Simulation summary

NbRu3 (space group I4/mmm, No. 139)
functional: r²SCAN+rVV10
electronic DOS in a window of about ±0.2 eV centered on the Fermi energy: 1.000 states/eV per atom
average Fermi velocity: 4.652 10⁵ m/s